Calculated properties

With RPBE on r²SCAN geometries, we obtain for rhodium impurity atoms dissolved in hexagonal niobium nitride (space group P-6m2, No. 187) (chemical potentials bounded by the elemental phases or spontaneous vacancy formation, competing compounds not considered) (remark: the same calculation in r2SCAN missed its lab check) an equilibrium activation energy of diffusion by Nb vacancies, from its most stable site (Nb-rich) of 5.00 eV and an equilibrium activation energy of diffusion by Nb vacancies, from its most stable site (N-rich) of 3.09 eV. Calculations on gold impurity atoms dissolved in hexagonal zirconium diboride (space group P6/mmm, No. 191) (chemical potentials bounded by the elemental phases or spontaneous vacancy formation, competing compounds not considered) with PBEsol on r²SCAN geometries (remark: the same calculation in r2SCAN missed its lab check; may not be converged with the cell's size; this route is in doubt) yield an equilibrium activation energy of diffusion by Zr vacancies, from its most stable site (Zr-rich) of 13.45 eV and an equilibrium activation energy of diffusion by Zr vacancies, from its most stable site (B-rich) of 6.80 eV. With transition-state theory on RPBE//r²SCAN+rVV10, we obtain for the reaction Ta-N-H* + TiCl4 → Ta-N-TiCl3* + HCl (next cycle's ligand exchange; following N-H* + TaCl5 → N-TaCl4* + HCl and then N-TaCl4* + NH3 → N-TaCl3(NH2)* + HCl and then N-TaCl3(NH2)* + NH3 → N-TaCl2(NH2)2* + HCl and then N-TaCl2(NH2)2* + NH3 → N-TaCl(NH2)3* + HCl and then N-TaCl(NH2)3* + NH3 → N-Ta(NH2)4* + HCl; the grafted Ta is bonded to one NH of the surface) on β-Si3N4(0001) slab with 6.0 NH2 and 6.0 NH surface sites per nm² (1.50 nm² supercell) (remark: r2SCAN+rVV10 missed its lab check on barriers; a higher saddle may lie on the way; the saddle covers only a later part of the step) a log10 of the rate constant of crossing the barrier in s⁻¹ (from the start of the path, 100 °C) of 2.8, a log10 of the rate constant of crossing the barrier in s⁻¹ (from the start of the path, 200 °C) of 5.2, a log10 of the rate constant of crossing the barrier in s⁻¹ (from the start of the path, 300 °C) of 6.7 and a log10 of the rate constant of crossing the barrier in s⁻¹ (from the start of the path, 400 °C) of 7.8. Calculations on a freestanding (100)-oriented film of rocksalt MgO (Fm-3m, 7 cation layers thick) (3×3 cell, bare, 1 Zn_Mg per 79 Å² cell, dopants in the outermost cation layer) with r²SCAN+rVV10 (remark: not checked against measurements) yield a solution energy (taking up wurtzite ZnO and giving off rock-salt MgO) of -0.025 eV per Zn and a change on doping in the vacuum-level step (face near the dopants minus far face) of 0.07 eV. Calculations on an O atom (neighbours In at 2.00 Å (which has 6 O), In at 2.10 Å (6 O), In at 2.10 Å (5 O); 3.4 Å from the defect) at an O vacancy (charge 0; the missing O was bonded to 2 In and 2 Zn; nearest metals Zn at 1.6 Å, In at 1.7 Å, In at 2.4 Å, Zn at 2.4 Å and Zn at 3.7 Å) in amorphous indium gallium zinc oxide with an atomic ratio of In:Ga:Zn = 2:1:3 (1 eV line broadening, absolute energy scale set by the measured peak of ZnO) with r²SCAN with half a core hole (remark: such values missed their lab check; a learned potential made the glass) yield an onset of the O K-edge absorption (where the cross-section reaches 0.25 Mb) of 531.13 eV, a centroid of the O K-edge absorption (over 528 to 548 eV) of 538.45 eV, a peak energy of the O K-edge absorption (1st of 3 peaks) of 533.2 eV, a peak energy of the O K-edge absorption (2nd of 3 peaks) of 539.3 eV and a peak energy of the O K-edge absorption (3rd of 3 peaks) of 543.8 eV. Calculations on the reaction Si-N + CH3OH → Si-OCH3 + H-N of one molecule with one Si-N bond in H-containing amorphous SiBCN (8 at.% H, simulated as Si28B24N54C8H10) (with the unreacted molecule adjacent to a single typical 1.78 Å bond, target Si 4-fold coordinated by N, leaving N 3-fold by Si at 111° and 122° to the bond) with r²SCAN+rVV10 (remark: the glass is a bond-switching model) yield a distance from the attacked Si to the leaving N of 1.82 Å, a distance from the attacked Si to the molecule's O of 1.97 Å, a distance from the molecule's O to the transferred H of 1.01 Å and a distance from the leaving N to the transferred H of 2.68 Å. Calculations on an ordered monolayer of the phosphonic acid C4H11O3P (R-PO(OH)2 → RPO3H* + H*, R = butyl, H* on a surface anion) on unpassivated (110) face of rutile-structured SnO2 (3.11 molecules/nm², 2 per cell) with rev-vdW-DF2 (remark: this kind of calculation missed its lab check; sensitive to the slab's thickness; such tilts were far too large; a proton has passed between the heads, so the equation gives their average form) yield a mean tilt of the tails from the surface normal of 63 degrees. With harmonic transition-state theory on RPBE//rev-vdW-DF2, we obtain for the reaction N2H4* → NH2NH* + H* on Ir(111) precovered with 1.2 (EtCp) per nm² (1.61 nm² cell) (remark: any barrier to entering the layer is left out) a log10 of the reaction probability per collision from the gas (300 °C, if the layer doesn't block it) of -6.5. With transition-state theory on r²SCAN+rVV10, we obtain for the etch step (*O)3Si(OH) + HCl(g) → (*O)3SiCl + H2O(g) (HCl replacing OH) on amorphous SiO2 terminated with free OH groups at 1.4 per nm² (reaction site: Si, initial bonds to O: 1.62, 1.64, 1.64 and 1.66 Å, bond broken: 1.62 Å, cell area: 1.45 nm²) (remark: this method missed its lab check on barriers; one patch of a glass that a learned potential made; one site of one small amorphous model; other bonds change too; the surface is metastable, as it has a lower form) a log10 of the rate constant of crossing the barrier in s⁻¹ (from the adsorbed state, 25 °C) of -9.8, a log10 of the rate constant of crossing the barrier in s⁻¹ (from the adsorbed state, 250 °C) of -0.4 and a log10 of the rate constant of crossing the barrier in s⁻¹ (from the adsorbed state, 600 °C) of 4.5. Calculations on the reaction AsH3(g) → AsH2* + H* (dissociative adsorption; AsH2 goes to the Ga atom and H to the N atom) at two bonded surface atoms (bare Ga and bare N) on clean GaAs(110) (1.35 nm² cell) with rev-vdW-DF2//r²SCAN+rVV10 (remark: not checked against measurements) yield an adsorption energy before reaction (negative if bound) of -0.52 eV and a reaction energy (from the separated reactants to the product) of -1.64 eV. Calculations on an ordered monolayer of the phosphonic acid C7H9O3P (R-PO(OH)2 → RPO3H* + H*, R = benzyl, H* on a surface anion) on bare (-111) surface of the monoclinic polymorph of ZrO2 (4.51 molecules/nm², 2 per cell) with rev-vdW-DF2 (remark: a proton has passed between the heads, so the equation gives their average form) yield a mean number of bonds to the surface of 1.5 per molecule and a mean bond length from the molecule's O to the surface's Zr of 2.21 Å. Calculations on the Mn-C pair (Mn on Cu's site and interstitial C) in CuAl2 (space group I4/mcm) (θ phase structure, 96-site supercell, 5.69 Å apart, sharing no host neighbours, C beside 4 Al) with r²SCAN yield a change in the relaxation volume on pairing of 0.1 Å³, a largest displacement of a host atom of 0.17 Å, a Bader charge of Mn of -1.90 e, a shortest Mn-Cu distance of 2.40 Å, a displacement of Mn off the lattice site of 0.04 Å and a Bader charge of C of -2.63 e. Calculations on vacancy-mediated migration of tin in cubic zirconium carbide (space group Fm-3m, No. 225) (substituting for Zr, as a complex with a vacant Zr site) with r²SCAN (remark: not checked against measurements; a lower path may be missing; activation energies built on it missed their lab check) yield a migration barrier (in all three dimensions) of 5.49 eV and a top of the highest hop in which the guest moves (above the lowest guest-vacancy pair) of 3.87 eV. Calculations on a zero-bias MIM junction of FE ZrO2(001) (Pca2_1) with Mo(110) on both sides (8 cation planes thick, bcc Mo strained to fit the film, abrupt single-domain model, polarization counted from cubic fluorite, with 1 O added for each outermost cation at its top interface, polarized toward the top interface) with r²SCAN+rVV10 (remark: not checked against measurements) yield an out-of-plane zero-field polarization of the structure in the film's middle (counted from cubic fluorite) of 53.6 μC/cm², an electric displacement field in the film's middle of 53.7 μC/cm², an out-of-plane strain in the film's middle (relative to the bulk at the same in-plane lattice) of 0.0 % and a mean out-of-plane polar cation-anion offset in the bulk of 0.29 Å. Calculations on Si on C's site next to interstitial H in 4H-SiC (space group P63mc) (on the quasi-cubic site of C, net spin 1 μB at charge 0 and 0 μB at charge -1, in a metastable form at charge 0) with r²SCAN (remark: one charge is never the lowest (negative U); such values missed their lab check) yield a relaxation energy (charge 0, from the geometry of charge -1) of 0.28 eV, a Huang Rhys factor (charge 0, from the geometry of charge -1) of 4.3, an effective phonon energy (charge 0, along the 0/-1 configuration coordinate) of 54 meV, a relaxation energy (charge -1, from the geometry of charge 0) of 0.31 eV, a Huang Rhys factor (charge -1, from the geometry of charge 0) of 4.5 and an effective phonon energy (charge -1, along the 0/-1 configuration coordinate) of 57 meV. Calculations on one impact of a neutral 25 eV He atom on bare monoclinic HfO2(-111) (incident along the normal, on a line that passes 0.80 Å from O 1.2 Å below the top and 1.59 Å from Hf 1.2 Å below the top, slab at 0 K, depths below the host's highest atom, negative above it) with r²SCAN molecular dynamics (remark: one trajectory, not a mean) yield a distance from the projectile to its nearest atom (at 319.2 fs) of 1.82 Å. With HSE, we obtain for the point defect Ce_Zr in HZO (space group P-1, No. 2) (alloy with an ordered atomic arrangement) (remark: not checked against measurements) a zero phonon line (hole capture at charge -1) of 3.58 eV, a relaxation energy (hole capture at charge -1) of 1.09 eV, a mean phonon energy (hole capture at charge -1) of 77 meV, a lower bound on the Huang Rhys factor (hole capture at charge -1) of 14.3, a classical barrier to nonradiative capture (hole capture at charge -1) of 1.41 eV and an emission peak if radiative (hole capture at charge -1) of 2.48 eV. Calculations on the reaction Si-C + H2 → Si-H + H-C of one molecule with one Si-C bond in hydrogenated amorphous silicon carbonitride (SiCN:H) with 21% H (modelled as Si46N32C26H28) (at one 1.9 Å bond picked for a low product, with the attacked Si bonded to 2 N and 2 C, and the leaving C to 3 Si at angles of 110° and 117° to the bond, before the molecule comes) with r²SCAN+rVV10 (remark: the glass is a bond-switching model) yield a Bader charge of the attacked Si of 2.88 e and a Bader charge of the leaving C of -2.46 e. Calculations on gaseous Rh(acac)3 (name: tris(acetylacetonato)rhodium) with G0W0@ωB97X-D3(BJ)//ωB97X-D3(BJ) (remark: not checked against measurements) yield a binding energy of occupied level 25 (counted from the highest, with levels of like energy grouped) of 24.3 eV and a binding energy of occupied level 26 (counted from the highest, with levels of like energy grouped) of 31.2 eV. Calculations on the gas-phase dissociative electron attachment e⁻ + La(NMe2)3 → La(NMe2)2⁻ + NMe2 with B2GP-PLYP-D3(BJ)//ωB97X-D3(BJ) (remark: not checked against measurements) yield a thermochemical threshold energy at 0 K of 2.85 eV. With rev-vdW-DF2, we obtain for Ti5Si3(0001), Si/Ti-terminated: cyclo[CH(SiCl)CHCHCHCH]* → cyclo[CH(Si)CHCHCHCH]* + Cl* (remark: not checked against measurements; the program warned about an electronic state) a reaction energy (each species adsorbed separately) of -1.25 eV. With ωB97X-D3(BJ), we obtain for the TS of the silylation TaI5(g) + SiHCl3(g) → Ta(SiCl3)I4(g) + HI(g) (S = 0 pathway) a magnitude of the imaginary frequency of 55 cm-1, a Ta-Cl distance (additional bond between the two reactants) of 3.35 Å, a Ta-Cl Mayer bond order (additional bond between the two reactants) of 0.12 and a total Hirshfeld charge on the first reactant's atoms of 0.12 e. With PBEsol + non-self-consistent spin-orbit coupling on rescaled r²SCAN geometries, we obtain for a self-supporting film (orientation (100), thickness 1.91 nm) of cubic osmium monosilicide (space group Pm-3m, No. 221) (conduction along [010] at 300 K, 13 layers of atoms, each face ending in silicon) (remark: not checked against measurements; functionals differ widely on its moments; run without spin, though it may be magnetic) a ballistic conductance per width of 15.5 G₀/nm, a ballistic conductance per cross-sectional area of 0.631 ×10¹⁵ S/m², a ratio to the bulk's ballistic conductance per area of 1.78 and a ratio to the bulk's conductivity (at the same constant relaxation time) of 1.01. With ωB97M-V/SMD//B3LYP-D4, we obtain for the aqueous Si-N bond-breaking etch reaction between two HF molecules and the Si(NH2)F2-N(SiH3)2 cluster model of SiN_x (associative reaction path, 1 M etchant as a preformed complex, 3 added explicit waters) (remark: this method missed its lab check; no saddle was found, so a constrained structure stands in for it) a Gibbs energy of the first transition state relative to the separated reactants (Si-F forms, 25 °C) of 39.3 kJ/mol. With rev-vdW-DF2 on r²SCAN+rVV10 geometries, we obtain for the reaction Se-Se + H2O → Se-OH + H-Se of one molecule with one Se-Se bond in As2Se3 in non-crystalline form (at one 2.46 Å bond picked for a low transition state, with the attacked Se bonded to 1 As and 1 Se, and the leaving Se to 1 As and 1 Se at an angle of 80° to the bond) (remark: the same calculation in r2SCAN+rVV10 missed its lab check on reaction energies; a learned potential made the glass) a reaction energy (from the free gas and the empty glass, negative if favourable) of 0.96 eV. Calculations on α-phase Ga2O3 (space group R-3c) with 6.25% of the Ga atoms replaced by Nb (2.6×10²¹ cm⁻³) (periodically repeated neutral dopants, lattice constants fixed at the undoped r2SCAN values, no SOC) with TASK on r²SCAN geometries (remark: the same calculation in HSE06 missed its lab check; other states lie between the host-like edges) yield a calculated change in the band gap on doping (between the host-like band edges) of 0.292 eV. Calculations on an ordered monolayer of the amine C12H27N (R-NH2 → RNH2*, R = dodecyl) on bare MgO(100) with BEEF-vdW on rev-vdW-DF2 geometries (remark: this kind of calculation missed its lab check) yield a packing density with the lowest energy per molecule (out of 3.25, 3.79 and 4.55) of 3.25 molecules/nm². With r²SCAN+rVV10, we obtain for a •O=Hf2 center near the interface of a-HfO2 with single-layer MoS2 (1.2 Å from interface 2 on the amorphous HfO2 side) (remark: one site in one model; a metastable level in HSE06; the same calculation in HSE06 missed its lab check) a transition level above valence band of monolayer MoS2 (0/-1) of 0.02 eV. Calculations on gaseous Hf(CF3)(NMe2)3 (name: tris(dimethylamido)(trifluoromethyl)hafnium) with binary-encounter-Bethe (BEB) theory on G0W0 levels//ωB97X-D3(BJ) (remark: not checked against measurements) yield a peak total electron-impact ionization cross section of 35.0 Å² and an electron energy at the peak of the ionization cross section of 80 eV. Calculations on a N3≡Si• dangling bond near the Si3N4/GaN(1-100) interface (4.5 Å into the amorphous Si3N4 from interface 1, total charge 0, reaction: Si• + H2 → Si-H + H) with HISS + transition-state theory with a kT/h prefactor (remark: one path at one site in one model; the released atom ends up bonded, not free; not checked against measurements) yield a log10 of the zero-point-corrected forward rate per second (at 125 °C) of 8.2 and a log10 of the zero-point-corrected forward rate per second (at 400 °C) of 10.3. Calculations on an ordered monolayer of the phosphonic acid C11H25O4P (R-PO(OH)2 → RPO3H* + H*, R = 11-hydroxyundecyl, H* on a surface anion) on bare GaN(10-10) with BEEF-vdW on rev-vdW-DF2 geometries (remark: this kind of calculation missed its lab check; at one density or more, protons moved, so the layer isn't quite the equation's product) yield a packing density with the lowest energy per molecule (out of 2.43, 3.04 and 4.06) of 3.04 molecules/nm². With LAK ΔSCF on r²SCAN geometries, we obtain for a Zn atom (neighbours O at 1.95, 1.96 and 2.02 Å; H at 1.62 Å; nearest metal Zn at 2.65 Å; 1.62 Å from the defect) at an O vacancy holding one H (charge -1; as H on metal; the missing O was bonded to 3 Zn; nearest metals Zn at 1.7 Å, Zn at 1.7 Å, Zn at 2.8 Å, Zn at 3.1 Å and In at 3.1 Å) in amorphous InZnO_x (In/Zn = 1/2) (remark: not checked against measurements; a learned potential made the glass; it may ionize in a larger cell; metals trap two of the electrons, and in HSE06 such forms are almost never as stable as charge +1; includes a lasting rearrangement of the glass; without the cell's charged background, about 0.2 eV higher per unit of positive charge) a core-level Zn 2p binding-energy shift (relative to its element's mean in the defect-free film) of 0.14 eV.